Simulation summary

Formula & Symmetry & Theory & Volume [A^3/atom] \\
\hline
CaBeAs2 & P21/m & DFT-r2SCAN & 19.2 \\
MoTcCl7 & C2/m & r2SCAN+rVV10 & 23.7 \\
Li3ZnInSi2 & R3m & r2SCAN+rVV10 & 16.8 \\
FrSrSb & P63/mmc & r2SCAN+rVV10 & 39.8 \\